DFT results

According to HSE06//r2SCAN+rVV10, Si(111)-(2×2) with adatoms and rest atoms and 0.7 HCl nm⁻² adsorbed on the initially clean surface (surface unit cell of 1.53 nm²) (remark: a rebuilt layer, which a real surface needn't reach; r2SCAN+rVV10 missed its lab check on level shifts) has a vacuum level shift relative to the unmodified surface, referenced to the electrostatic potential deep in the slab of 0.09 eV.
At the rev-vdW-DF2//r2SCAN+rVV10 level, mixed H/Cl-terminated Ge(100)-(2×1), made from the one-H-per-dimer-atom surface by replacing 3.1 H per nm² with Cl (surface unit cell of 1.28 nm²) (remark: r2SCAN+rVV10 missed its lab check on level shifts) shows a vacuum level shift relative to the unmodified surface, referenced to the electrostatic potential deep in the slab of 0.99 eV.